First-principles data

When Sr2PtZn3 [Fmmm, orthorhombic] is calculated with DFT (r2SCAN), the plasma energy ħω_p is 4.68 eV, the Fermi velocity vF (rms) is 6.77 ×10⁵ m/s, the ρ0λ product is 16.9 ×10⁻¹⁶ Ω m², the plasma frequency along the direction where it is lowest is 3.28 eV, the maximum Drude plasma frequency is 5.25 eV and the product of bulk resistivity and mean free path (ρ0λ) along the optimal axis is 13.8 ×10⁻¹⁶ Ω m².

We ran DFT (r2SCAN) on HfPdAu4 [C2/m, monoclinic] and found that its plasma energy ħω_p is 3.82 eV, its Fermi velocity vF (rms) is 5.65 ×10⁵ m/s, its ρ0λ product is 20.9 ×10⁻¹⁶ Ω m², its plasma frequency along the direction where it is lowest is 3.58 eV, its maximum Drude plasma frequency is 3.96 eV and its product of bulk resistivity and mean free path (ρ0λ) along the optimal axis is 19.4 ×10⁻¹⁶ Ω m².

We ran DFT (r2SCAN) on BaPdCu2Ga4 [R-3m, rhombohedral] and found that its plasma energy ħω_p is 5.07 eV, its Fermi velocity vF (rms) is 7.21 ×10⁵ m/s, its ρ0λ product is 14.7 ×10⁻¹⁶ Ω m², its plasma frequency along the direction where it is lowest is 2.14 eV, its maximum Drude plasma frequency is 6.02 eV and its product of bulk resistivity and mean free path (ρ0λ) along the optimal axis is 10.7 ×10⁻¹⁶ Ω m².

When Ta4C3N [Pm-3m] is calculated with DFT (r2SCAN), the plasma energy ħω_p is 8.45 eV, the Fermi velocity vF (rms) is 9.46 ×10⁵ m/s and the ρ0λ product is 6.61 ×10⁻¹⁶ Ω m².

When Ni3Pd2Pt3 [C2/m] is calculated with DFT (r2SCAN), the plasma energy ħω_p is 4.79 eV, the Fermi velocity vF (rms) is 4.04 ×10⁵ m/s, the ρ0λ product is 10.7 ×10⁻¹⁶ Ω m², the plasma frequency along the direction where it is lowest is 4.51 eV, the maximum Drude plasma frequency is 5.12 eV and the product of bulk resistivity and mean free path (ρ0λ) along the optimal axis is 10.0 ×10⁻¹⁶ Ω m².

When La4IrTeS2 [P2/m, monoclinic] is calculated with r2SCAN+rVV10, the plasma energy ħω_p is 2.39 eV, the Fermi velocity vF (rms) is 3.17 ×10⁵ m/s, the ρ0λ product is 30.1 ×10⁻¹⁶ Ω m², the plasma frequency along the direction where it is lowest is 1.87 eV, the maximum Drude plasma frequency is 2.85 eV and the product of bulk resistivity and mean free path (ρ0λ) along the optimal axis is 22.4 ×10⁻¹⁶ Ω m².

We ran DFT (r2SCAN) on La2Pt4Sb3As [P-4m2, tetragonal] and found that its plasma energy ħω_p is 3.77 eV, its Fermi velocity vF (rms) is 6.54 ×10⁵ m/s, its ρ0λ product is 24.0 ×10⁻¹⁶ Ω m², its plasma frequency along the direction where it is lowest is 2.29 eV, its maximum Drude plasma frequency is 4.33 eV and its product of bulk resistivity and mean free path (ρ0λ) along the optimal axis is 18.4 ×10⁻¹⁶ Ω m².

When Ni3Sb2Se2 [C2/m, monoclinic] is calculated with DFT (r2SCAN), the plasma energy ħω_p is 3.53 eV, the Fermi velocity vF (rms) is 5.17 ×10⁵ m/s, the ρ0λ product is 22.2 ×10⁻¹⁶ Ω m², the plasma frequency along the direction where it is lowest is 2.87 eV, the maximum Drude plasma frequency is 4.01 eV and the product of bulk resistivity and mean free path (ρ0λ) along the optimal axis is 17.6 ×10⁻¹⁶ Ω m².

When Sc2BiTe [Pbcm, orthorhombic] is calculated with r2SCAN+rVV10, the plasma energy ħω_p is 3.00 eV, the Fermi velocity vF (rms) is 4.35 ×10⁵ m/s, the ρ0λ product is 24.1 ×10⁻¹⁶ Ω m², the plasma frequency along the direction where it is lowest is 2.55 eV, the maximum Drude plasma frequency is 3.64 eV and the product of bulk resistivity and mean free path (ρ0λ) along the optimal axis is 16.2 ×10⁻¹⁶ Ω m².

We ran DFT (r2SCAN) on Sr2Au4ZnAl3 [P-4m2, tetragonal] and found that its plasma energy ħω_p is 4.82 eV, its Fermi velocity vF (rms) is 6.26 ×10⁵ m/s, its ρ0λ product is 14.0 ×10⁻¹⁶ Ω m², its plasma frequency along the direction where it is lowest is 3.87 eV, its maximum Drude plasma frequency is 5.23 eV and its product of bulk resistivity and mean free path (ρ0λ) along the optimal axis is 11.6 ×10⁻¹⁶ Ω m².

We ran DFT (r2SCAN) on LaNiCu [P-6m2, hexagonal] and found that its plasma energy ħω_p is 4.02 eV, its Fermi velocity vF (rms) is 4.37 ×10⁵ m/s, its ρ0λ product is 14.1 ×10⁻¹⁶ Ω m², its plasma frequency along the direction where it is lowest is 3.66 eV, its maximum Drude plasma frequency is 4.19 eV and its product of bulk resistivity and mean free path (ρ0λ) along the optimal axis is 13.0 ×10⁻¹⁶ Ω m².

We ran DFT (r2SCAN) on MnCo2Al4 [R-3m] and found that its plasma energy ħω_p is 4.13 eV, its Fermi velocity vF (rms) is 5.17 ×10⁵ m/s, its ρ0λ product is 15.5 ×10⁻¹⁶ Ω m², its plasma frequency along the direction where it is lowest is 1.30 eV, its maximum Drude plasma frequency is 4.98 eV and its product of bulk resistivity and mean free path (ρ0λ) along the optimal axis is 10.8 ×10⁻¹⁶ Ω m².

We ran DFT (r2SCAN) on MgPt9Sn2 [P4/mmm, tetragonal] and found that its plasma energy ħω_p is 3.00 eV, its Fermi velocity vF (rms) is 3.05 ×10⁵ m/s, its ρ0λ product is 18.0 ×10⁻¹⁶ Ω m², its plasma frequency along the direction where it is lowest is 2.24 eV, its maximum Drude plasma frequency is 3.31 eV and its product of bulk resistivity and mean free path (ρ0λ) along the optimal axis is 15.2 ×10⁻¹⁶ Ω m².

When Pd3Cu2Ag3 [Immm, orthorhombic] is calculated with DFT (r2SCAN), the plasma energy ħω_p is 5.73 eV, the Fermi velocity vF (rms) is 9.02 ×10⁵ m/s, the ρ0λ product is 14.1 ×10⁻¹⁶ Ω m², the plasma frequency along the direction where it is lowest is 5.07 eV, the maximum Drude plasma frequency is 6.35 eV and the product of bulk resistivity and mean free path (ρ0λ) along the optimal axis is 11.7 ×10⁻¹⁶ Ω m².

We ran DFT (r2SCAN) on Y3MgCo8 [R3m, rhombohedral] and found that its plasma energy ħω_p is 2.83 eV, its Fermi velocity vF (rms) is 2.25 ×10⁵ m/s, its ρ0λ product is 17.0 ×10⁻¹⁶ Ω m², its plasma frequency along the direction where it is lowest is 2.27 eV, its maximum Drude plasma frequency is 3.07 eV and its product of bulk resistivity and mean free path (ρ0λ) along the optimal axis is 14.6 ×10⁻¹⁶ Ω m².

We ran DFT (r2SCAN) on LaAu11Zn [C2/m, monoclinic] and found that its plasma energy ħω_p is 4.49 eV, its Fermi velocity vF (rms) is 7.34 ×10⁵ m/s, its ρ0λ product is 19.0 ×10⁻¹⁶ Ω m², its plasma frequency along the direction where it is lowest is 3.65 eV, its maximum Drude plasma frequency is 5.16 eV and its product of bulk resistivity and mean free path (ρ0λ) along the optimal axis is 15.2 ×10⁻¹⁶ Ω m².